{"formula": "RuCp2 adsorbed on amorphous Si2N2O with 1.7 NH2, 3.4 OH and 3.4 NH per nm²", "case": "non-dissociative adsorption, θ = 0.85 nm⁻²", "xc": "r2SCAN+rVV10", "remark": "not checked against measurements; one small patch, and a learned potential made the glass; the surface is metastable, as it has a lower form", "adsorption energy (negative if bound) [eV]": -0.79}
{"formula": "bare molybdenum(110)", "case": "reaction C5H13O2Si* + H2O → C5H14O3Si + H* at a full inhibitor layer of trimethoxy(propyl)silane (bound by Si(nPr)(OMe)3 → SiC5H13O2* + CH2O* + ½ H2; 2.0 per nm²), in-plane cell area 1.54 nm²", "xc": "RPBE//r2SCAN+rVV10", "remark": "r2SCAN+rVV10 missed its lab check on layers' densities and losses; a higher saddle may lie on the way; a lower path may exist", "activation barrier (from the adsorbed state) [eV]": 1.97, "transition-state energy (relative to the separated reactants) [eV]": 2.38}
{"formula": "amorphous-phase InGaZnO4", "case": "O atom (bonded to 1 In and 2 Ga; 3.89 Å from the defect) at interstitial H (charge +1; as a hydroxyl; nearest metals Ga at 2.4 Å, Zn at 2.4 Å, Zn at 2.5 Å, Zn at 2.8 Å and Ga at 2.9 Å)", "xc": "HSE06 on r2SCAN geometries", "remark": "such values missed their lab check; a learned potential made the glass", "quadrupole coupling C_Q of ¹⁷O [MHz]": -4.09}
{"formula": "single Fe atom on free-standing monolayer 1H-MoS2 with a V_MoS6 vacancy complex (one Mo and its six S neighbours missing)", "xc": "r2SCAN+rVV10", "remark": "not checked against measurements; the empty opening is metastable; the atom falls into the opening, which then holds it; leaving the opening costs more", "barrier to pass through the sheet from where it lands [eV]": 0.00}
{"formula": "WC", "sg": "P-6m2", "case": "WC-type structure, in tension along [10-10], other stresses relaxed", "xc": "RPBE", "true tensile stress (at 1% tensile strain) [GPa]": 5.83, "true tensile stress (at 2.5% tensile strain) [GPa]": 14.3, "true tensile stress (at 5% tensile strain) [GPa]": 27.0, "true tensile stress (at 7.5% tensile strain) [GPa]": 38.3, "true tensile stress (at 10% tensile strain) [GPa]": 48.1, "true tensile stress (at 12.5% tensile strain) [GPa]": 56.1}
{"formula": "aqueous conversion of [Cu(CN)2(H2O)2]⁻ (roughly seesaw, singlet, ligand bound by 2 C) to [Cu(CN)2(H2O)]⁻ (T-shaped, singlet, ligand bound by 2 C)", "case": "balanced by liquid water; ligand, in any protonation state: cyanide", "xc": "LC-ωPBE-D3(BJ)/SMD//B3LYP-D4 with no outer waters", "remark": "not checked against measurements", "standard Gibbs energy change at 25 °C [kJ/mol]": -13.9}
{"formula": "gas-phase ion-pair formation e⁻ + Ru(allyl)Cl(CO)3 → RuCl(CO)3⁻ + allyl⁺ + e⁻", "xc": "B2GP-PLYP-D3(BJ)//ωB97X-D3(BJ)", "remark": "not checked against measurements", "thermochemical threshold energy at 0 K [eV]": 7.63}
{"formula": "reduced-density amorphous SiO2", "case": "one CH4 molecule, min.-energy site, 1 cell, d(center–nearest atom) = 3.45 Å in pristine glass, min. contact d(H···O) = 2.72 Å", "xc": "r2SCAN+rVV10", "remark": "not checked against measurements; the glass is a bond-switching model", "solution energy (from the free gas, negative if bound) [eV]": -0.29, "zero-point correction to the solution energy [eV]": 0.03}
{"formula": "Au adatom on Cu(111)", "xc": "r2SCAN+rVV10", "distance to the nearest Cu atom (at its lowest site) [Å]": 2.50, "height above the clean surface's outermost atom (at its lowest site) [Å]": 2.00, "Bader charge (at its lowest site) [e]": -0.32, "magnitude of its Hirshfeld spin moment (at its lowest site) [μB]": 0.00, "energy in the hcp hollow less that in the fcc hollow [eV]": 0.017}
{"formula": "silicon (Si)", "case": "Mn_i, charge +2, spin 5/2, about Td symmetry, nucleus: Si with 4 Si at 2.35 to 2.36 Å, 5.96 Å from the atom with the most spin, mean of 12 alike", "xc": "hybrid DFT (HSE06)", "net spin on the atom (in its Voronoi cell) [electrons]": 0.004, "net p spin on the atom (in its PAW sphere) [electrons]": 0.002}
{"formula": "the gas-phase protolysis MoO2I2 + N2H4 → MoO2(NH2NH)I + HI", "xc": "CCSD(T)//ωB97X-D3(BJ)", "remark": "the same calculation in ωB97M-V missed its lab check on activation energies; its basis overbinds saddles with such heavy atoms, so the barrier is probably too low", "transition-state enthalpy at 298 K (relative to the separated reactants, singlet path, step 2 of 2) [kJ/mol]": 3.5}
{"formula": "CN(ads) on the mixed Ni–Si termination of NiSi(010) (unit cell edges b < a < c)", "xc": "rev-vdW-DF2", "shortest bond from adsorbate C to surface Ni [Å]": 1.82, "shortest bond from adsorbate N to surface Si [Å]": 1.83, "C-N bond length within the adsorbate [Å]": 1.21}
{"formula": "amorphous Ta2O5 with 4.7 OH per nm²", "case": "reaction C4H12NSi* + H2O → C4H13NOSi + H* at a full inhibitor layer of bis(dimethylamino)dimethylsilane (bound by SiMe2(NMe2)2 + H* → SiC4H12N* + C2H7N; 3.1 per nm²), 1.27 nm² cell", "xc": "HSE06-D3(BJ)//r2SCAN+rVV10", "remark": "r2SCAN+rVV10 missed its lab check on layers' densities and losses; one patch of a glass that a learned potential made; the slab has a lower form", "reaction energy (from the separated reactants to the adsorbed products) [eV]": -0.37, "reaction energy (from the separated reactants to the separated products) [eV]": 0.76, "desorption energy of the gaseous product [eV]": 1.12}
{"formula": "the sublimation Zn4(OtBu)4(Et)4(s) → Zn4(OtBu)4(Et)4(g)", "case": "molecular crystal, space group P-1, 2 formula units per primitive cell, an ordered model of a disordered crystal", "xc": "PBE0-D4//rev-vdW-DF2", "remark": "the same calculation in rev-vdW-DF2 missed its lab check on differences between like compounds", "static sublimation energy (no vibrations) [kJ/mol]": 117.4, "sublimation enthalpy at 298 K (estimated as the static energy minus 2RT) [kJ/mol]": 112.4, "D4 dispersion part of the static sublimation energy [kJ/mol]": 143.2}
{"formula": "unimolecular decomposition GaFI⁻ → F⁻ + GaI in vacuum", "xc": "ωB97M-V//ωB97X-D3(BJ)", "remark": "not checked against measurements", "dissociation energy at 0 K [eV]": 3.01}
{"formula": "an O vacancy near the interface of Hf0.5Zr0.5O2/SiO2 on Si(001)", "case": "2.3 Å into the amorphous SiO2 from interface 3, the second interface of SiO2 with Hf0.5Zr0.5O2, at a site bonded to 2 Si, Fermi level at the VBM of Si, against O2 molecules", "xc": "DFT (r2SCAN)", "remark": "one site in one model; not checked against measurements", "formation energy (charge 0) [eV]": 5.80}